HSEsol run on La15CuO24 (space group C2) finished: average volume per atom = 17.7 Å^3/atom
DFT (r2SCAN) run on CdPd₇BrF₁₅ (space group R3), (101̄1) slab finished: surface energy per unit area = 0.54 J m⁻²
r2SCAN+rVV10, against HSE06's band edges run on ZnAl₂SeS₃ (space group Pnma), P_S center finished: acceptor level above the VBM = 0.56 eV, distance of the deepest charge transition level from the closer band edge = 0.56 eV
DFT (r2SCAN) run on MnNiGe (space group P6̄2m) finished: maximum local magnetic moment = 3.63 Bohr magnetons, volume magnetization μ0M = 1.03 T, Fermi-level spin polarization magnitude = 12 %, magnetic energy difference ΔE = E_other − EFM (lowest-energy other order) = 7 meV per magnetic atom
DFT (r2SCAN) run on Co2Pt3Ga (space group Immm) finished: maximum local magnetic moment = 2.20 Bohr magnetons, volume magnetization μ0M = 0.66 T, Fermi-level spin polarization magnitude = 40 %, magnetic energy difference ΔE = E_other − EFM (lowest-energy other order) = 46.4 meV per magnetic atom
r2SCAN+rVV10 run on LiIn₂Ga₂As₃Se₂ (space group I4̄m2) finished: hydrogenic donor binding energy = 8.7 meV, effective Bohr radius of a hydrogenic donor = 70.8 angstrom, static dielectric constant for point-charge screening = 11.7
r2SCAN+rVV10 run on CsHf₂Ge₂S₂ (space group I4/mmm) finished: mass per unit volume = 7.87 g/cm³, E_coh = 5.13 eV per atom, density of states at the Fermi level = 0.346 per eV per atom
DFT (r2SCAN) run on K4H(OH)3 (space group R3m), (11-23) surface (remark: perhaps lowered by a distortion) finished: surface energy per unit area = 0.23 J m⁻²
r2SCAN+U run on NiTeO₃ (space group P6₃), neutral V_O center finished: change in total supercell magnetisation on introducing a vacancy = 0.00 Bohr magnetons
DFT (r2SCAN) run on Hg₂Al₂C (space group R3̄m), (011̄5) slab finished: surface energy per unit area = 0.46 J m⁻²
hybrid DFT (HSE06) run on Ge₂SiO₆ (space group P4₂/mnm) finished: magnetization M = 0.00 μB/atom
r2SCAN+rVV10 run on KNaHgTe (space group F4̄3m) finished: incompressibility = 21 GPa
r2SCAN+rVV10 run on Nb₄O₅ (space group P4₂/nmc) finished: E_f = -2.46 eV per atom
DFT (LDA) run on Ni₁₁AuSn₄Te₈ (space group P6₃/mmc) finished: shear modulus of elasticity = 30 GPa, Young's modulus E = 79 GPa
r2SCAN+rVV10 run on NaZn₅S₅I (space group Pca2₁) finished: average volume per atom = 21.8 Å^3/atom
r2SCAN+U ΔSCF, scaled to measurement run on Sr₆YAl(BO₃)₆ (space group R3̄) finished: estimated E_abs (Ce³⁺, lowest 4f→5d) = 3.55 eV
r2SCAN+rVV10 run on GeSi₄As (space group R3̄m) finished: E_f = 0.02 eV per atom
hybrid DFT (HSE06) run on MgZnBe₂Te₄ (space group P2/m) finished: calculated minimum direct energy gap = 1.98 eV
DFT (r2SCAN) run on CuVF6 (space group P-1) finished: average volume per atom = 12.1 Å^3/atom
DFT (r2SCAN) run on YCuTh2O5S (space group P4/nmm) finished: E_f = -3.40 eV per atom
PBEsol, at the ground state's structure run on LaYB₂O₆ (space group P1̄) finished: estimated EC − E_5d(Ce³⁺) = 0.76 eV
DFT (PBEsol) run on NpPt₃ (space group P6₃/mmc) finished: maximum local magnetic moment = 2.82 Bohr magnetons, volume magnetization μ0M = 0.51 T, Fermi-level spin polarization magnitude = 93 %, magnetic energy difference ΔE = E_other − EFM (lowest-energy other order) = 18 meV per magnetic atom
DFT (PBEsol) run on Ba2Nd2Cd2H (space group I-4) (remark: 4f moments left out) finished: magnetization M = 0.00 μB/atom
DFT (r2SCAN) run on Ti6Ru7Be (space group R-3), (10-11) surface finished: surface energy per unit area = 2.88 J m⁻²
DFT (r2SCAN) run on ZrZn₃Al₄ (space group P4/mmm), (112) slab finished: workfunction = 4.20 eV
DFT (r2SCAN) run on Na₄Li₁₁Sr₈CuSi₈O₃₂ (space group I4̄) finished: E_f = -2.78 eV per atom
DFT (r2SCAN) run on Ta₄MnAl₇ (space group R3̄m), (0001) slab finished: surface energy per unit area = 1.97 J m⁻²
hybrid DFT (HSE06) run on CH3NH3TlGe2Cl6 (space group P1), carriers: holes finished: mh* in the lightest direction (HSE06) = 0.42 m_0, mh* in the heaviest direction (HSE06) = 1.39 m_0, assured HSE06 hole DOS effective mass = 0.78 m_0, valence-band Nv*K* at the HSE06 level = 1.1, assured hole complexity factor calculated with the HSE06 hybrid functional = 1.1, minimum vertical separation between the two highest valence bands near the VBM (HSE06) = 0.78 eV
DFT (r2SCAN) run on orthorhombic Gd₂Si₂O₇ (space group Pnma), (100) slab finished: valence band maximum below the vacuum level = 7.40 eV
DFT (r2SCAN) run on PbIn₁₆Se₇S₁₆ (space group P1), (1̄11) slab finished: surface energy per unit area = 0.33 J m⁻²
r2SCAN+rVV10 run on Pd5BiS2 (space group I4/mmm), (001) surface finished: workfunction = 5.29 eV
DFT (r2SCAN) run on KTiON (space group Pbca) finished: magnetization M = 0.00 μB/atom